First-principles data

[transition-state theory on optB88-vdW//r2SCAN+rVV10] pristine TiN(100), reaction [C6H9]* + RuO4 → [C6H9]O2RuO2* at a full inhibitor layer of 1-hexyne (bound by BuCCH → C6H9* + ½ H2; 5.6 per nm²), less one molecule per cell,, supercell area 1.78 nm², p_gas = 10 Pa (remark: not checked against measurements; an unconfirmed saddle; its electronic state is in doubt; other bonds change too; the adsorbed precursor is ionized, so this holds only at about one per cell; with estimated vibrations): log10(r_net / s⁻¹) per site at 150 °C, competing reactions neglected = 4.3, log10(r_net / s⁻¹) per site at 250 °C, competing reactions neglected = 4.3, log10(r_net / s⁻¹) per site at 350 °C, competing reactions neglected = 4.2
[transition-state theory on optB88-vdW//r2SCAN+rVV10] clean Cu(111), reaction [C4H7O2]* + HfCp(NMe2)3 → NMe2* + [C4H7O2]Hf(C5H5)(NMe2)2* (HfCp(NMe2)3 = (cyclopentadienyl)tris(dimethylamido)hafnium) at a full inhibitor layer of butanoic acid (bound by nPrCOOH → C4H7O2* + ½ H2; 6.1 per nm²), less one molecule per cell,, supercell area 1.48 nm², p_gas = 10 Pa (remark: not checked against measurements; a structure isn't fully relaxed; a surface atom is drawn up, over an unknown barrier; from a constrained structure, not a true saddle; the final products' energy is unknown; with estimated vibrations): log10(r_net / s⁻¹) per site at 150 °C, competing reactions neglected = -35.9, log10(r_net / s⁻¹) per site at 250 °C, competing reactions neglected = -29.6, log10(r_net / s⁻¹) per site at 350 °C, competing reactions neglected = -25.2
[transition-state theory on HSE06-D3(BJ)//r2SCAN+rVV10] a-HfO₂ (6.7 OH/nm²), reaction HfCl4 → HfCl3* + Cl* at a full inhibitor layer of dichlorodimethylsilane (bound by SiMe2Cl2 + H* → SiC2H6Cl* + HCl; 3.3 per nm²), supercell area 1.19 nm², p_gas = 10 Pa (remark: not checked against measurements; an unconfirmed saddle; one patch of a glass that a learned potential made; the product can fall back, so it assumes a further step that takes 1 s; with estimated vibrations): log10(r_net / s⁻¹) per site at 150 °C, competing reactions neglected = -18.6, log10(r_net / s⁻¹) per site at 250 °C, competing reactions neglected = -17.7, log10(r_net / s⁻¹) per site at 350 °C, competing reactions neglected = -17.0
[transition-state theory on rev-vdW-DF2//r2SCAN+rVV10] (2×2)-O/Ru(0001) with 1/4 ML of O at hcp sites, reaction Hf(MeCp)2Me(OMe) → Hf(MeCp)2(OMe)* + Me* (Hf(MeCp)2Me(OMe) = methoxo(methyl)bis(methylcyclopentadienyl)hafnium), supercell area 1.01 nm², p_gas = 10 Pa (remark: this method missed its lab check on sticking probabilities; a lower path may exist; crowded by its periodic images; the product can fall back, so it assumes a further step that takes 1 s): log10(r_net / s⁻¹) per site at 150 °C, competing reactions neglected = 4.1, log10(r_net / s⁻¹) per site at 250 °C, competing reactions neglected = 4.1, log10(r_net / s⁻¹) per site at 350 °C, competing reactions neglected = 2.7, log10(r_net / s⁻¹) per site at 450 °C, competing reactions neglected = 0.2